Computed values

| formula | symmetry | case | theory | result | experimental value |
|---|---|---|---|---|---|
| orthorhombic calcium zirconate | - | - | r²SCAN+rVV10 | density 4.65 g/cm³; energy above competing phases -20 meV/atom; cohesive energy 6.99 eV/atom | density = 4.621 g/cm³ (perovskite type, X-ray cell volume) |
| SrLa2Te4 | No. 122 | - | HSE06 | calculated least direct gap 1.92 eV; calculated band gap with spin-orbit coupling 1.61 eV | - |
| Rb2Sb4S7 | No. 14 | - | r²SCAN | bulk modulus 17 GPa | - |
| HgCdAsI | Pmma | (001) surface | r²SCAN+rVV10 | surface energy 0.18 J/m² | - |
| InSiS3 | No. 1 | - | r²SCAN+rVV10 | net moment 0.00 μB per atom | - |
| Zr3NbC4 | No. 166 | V(C)^{0}, C-rich | r²SCAN | defect formation energy 0.52 eV | - |
| Li4Ni3Sn5O16 | No. 1 | V(O)^{0} | r²SCAN+U | change of the net moment by a vacancy 2 μB | - |
| Sc15W16SbN48 | No. 146 | - | r²SCANh | calculated band gap 1.02 eV | - |
| CaTiTeO6 | P312 | (0001) surface | r²SCAN | ionization potential 5.69 eV | - |
| CdAsP | Pna21 | (100) surface | r²SCAN+rVV10 | semilocal ionisation energy 4.78 eV; semilocal electron affinity 3.27 eV | - |
| Ra12CaAu7 | R-3 | - | r²SCAN | density 6.82 g/cm³; energy above competing phases 35 meV/atom; cohesive energy 2.70 eV/atom; states at Fermi level 0.68 per eV per atom | - |
| LiTi2Ir3 | No. 164 | (10-10)-oriented surface | r²SCAN | surface energy 2.64 J/m² | - |